Computed values

At the r2SCAN+rVV10//rev-vdW-DF2 level, Rh(CH₂CHCH₂)₃(a) → Rh(CH₂CHCH₂)₂(CH₂CHCH)(a) + H(a) on the Rh(100) facet (remark: the same calculation in rev-vdW-DF2 missed its lab check; a bond is so stretched that an adsorbate may be little more than its pieces; it probably has a faster way to split) shows an activation energy from the adsorbed reactant of 0.24 eV. According to rev-vdW-DF2, CH₂CHCH(CH₂)O(a) → CH₂CCH(CH₂)O(a) + H(a) on the Ir(100) facet (remark: this method missed its lab check) has an activation energy from the adsorbed reactant of 0.51 eV. At the r2SCAN+rVV10//rev-vdW-DF2 level, the reaction Ru(C2H5)Cp(CO)2* → Ru(C2H5)(CO)2* + (Cp)* on Ru(10-15) precovered with 8.9 O per nm² (slab area 1.69 × 10⁻¹⁴ cm² per cell) (remark: the same calculation in rev-vdW-DF2 missed its lab check on clean surfaces' barriers; the layer rearranges into a higher form than its reference, and a lower one may exist; the layer has a lower arrangement that the search missed; the search may have missed a lower arrangement of the layer; DFT didn't follow the whole path) shows an activation energy from the adsorbed reactant of 1.63 eV.